Computed values

Si(100)-(2×1), with one Cl on each dimer atom, etch step (*Si)2(*SiCl)SnCl + HCl(g) → (*Si)(*SiCl)SnCl2 + *SiH (HCl breaking the Sn-Si back bond; Sn in place of the reacting Si atom), 1.18 nm² cell by transition-state theory on rev-vdW-DF2//r²SCAN+rVV10 (remark: r2SCAN+rVV10 missed its lab check on barriers; a higher saddle may lie on the way; a lower path may exist) → log10 of the rate of crossing the barrier in s⁻¹ (from the gas at 1 Torr, per free site, 25 °C) -17.9, log10 of the rate of crossing the barrier in s⁻¹ (from the gas at 1 Torr, per free site, 250 °C) -9.0, log10 of the rate of crossing the barrier in s⁻¹ (from the gas at 1 Torr, per free site, 600 °C) -4.1, log10 of the rate constant of crossing the barrier in s⁻¹ (from the adsorbed state, 25 °C) -11.6, log10 of the rate constant of crossing the barrier in s⁻¹ (from the adsorbed state, 250 °C) -1.7
OH-covered SiO2 (101) surface (α-cristobalite model) with 4.9 (Si-O)3Si-OH groups per nm², etch step (*NH)3SiF + H2O(g) → (*NH)2SiF(OH) + *NH2 (H2O breaking the Si-N back bond; NH in place of three of the site's O neighbours), surface unit cell of 1.63 nm² by transition-state theory on ωB97M-V//r²SCAN+rVV10 (remark: r2SCAN+rVV10 missed its lab check on barriers) → log10 of the rate of crossing the barrier in s⁻¹ (from the gas at 1 Torr, per free site, 25 °C) -14.1, log10 of the rate of crossing the barrier in s⁻¹ (from the gas at 1 Torr, per free site, 250 °C) -7.4, log10 of the rate of crossing the barrier in s⁻¹ (from the gas at 1 Torr, per free site, 600 °C) -3.7, log10 of the rate constant of crossing the barrier in s⁻¹ (from the adsorbed state, 25 °C) -13.5, log10 of the rate constant of crossing the barrier in s⁻¹ (from the adsorbed state, 250 °C) -2.6, log10 of the rate constant of crossing the barrier in s⁻¹ (from the adsorbed state, 600 °C) 3.2